Simulation summary

## orthorhombic Ti2N2O (Cmc2_1)
DFT (LDA) results
remark: doubtful
hole effective mass mh* harmonically averaged over directions: 1.906 m₀

## trigonal ZrSn2S6 (P-31m), 2D sheet, 2 layers
r²SCAN+D3(BJ) results
hole effective mass mh* harmonically averaged over directions: 2.133 m₀

## Cs2LiIrBr6 (P-3m1)
DFT (LDA) results
remark: doubtful
hole effective mass mh* harmonically averaged over directions: 2.303 m₀

## γ-InSe, 2D sheet, 2 layers
SCAN+rVV10 results
hole effective mass mh* harmonically averaged over directions: 3.151 m₀

## CrSeBr (Pmmn)
r²SCAN-L results
hole effective mass mh* harmonically averaged over directions: 0.171 m₀
maximum local spin moment: 3.032 μB

## monoclinic ordered Cd0.25Zn0.75Se0.625S0.125Te0.25 (Cm)
DFT-r2SCAN results
hole effective mass mh* harmonically averaged over directions: 0.286 m₀
mixing enthalpy with respect to Imm2 CdZn3Se3Te and Imm2 CdZn3S3Te: 1.565 meV per atom

## monoclinic ScClI2 (C2/m)
GLLB-SC results
hole effective mass mh* harmonically averaged over directions: 0.886 m₀

## Mg2HgZnSe4 (I-42m)
WC results
hole effective mass mh* harmonically averaged over directions: 0.343 m₀
GH: 15.69 GPa
polycrystalline Young's modulus (Hill): 42.94 GPa
elastic tensor component C11: 68.53 GPa
elastic tensor component C12: 49.62 GPa
elastic tensor component C13: 47.38 GPa

## orthorhombic ordered Sr0.5Ca0.5Ag2GeS4 (P222)
EV93 results
hole effective mass mh* harmonically averaged over directions: 0.464 m₀
median optical excitation energy: 5.806 eV

## orthorhombic KPbBr3 (Cmcm)
r²SCAN+D3(BJ) results
hole effective mass mh* harmonically averaged over directions: 0.724 m₀

## monoclinic NbV3O10 (Pm)
r²SCAN+D3(BJ) results
hole effective mass mh* harmonically averaged over directions: 2.526 m₀
mixing enthalpy with respect to P21/m V2O5 and P21/m Nb2O5: 14.44 meV per atom

## Mo2SeTe3 (C2/m)
DFT (LDA) results
hole effective mass mh* harmonically averaged over directions: 2.378 m₀